DFT results

PBEsol gives Ba2KO6I (space group R-3, #148) (ε_[11-20] = +1.6%, uniaxial) (remark: doubtful: the cells may differ in a second way, such as a distortion that only some of them made, so their differences needn't come from the stated change) a hole conductivity effective mass (directional harmonic mean) of 2.008 m_0, an E_strain of 0.262 meV/atom and a uniaxial normal stress (compression negative) of 0.837 GPa. CAM-B3LYP gives SnPbTeSe (space group Pmm2, #25) (remark: doubtful) a theoretical smallest direct gap of 2.846 eV.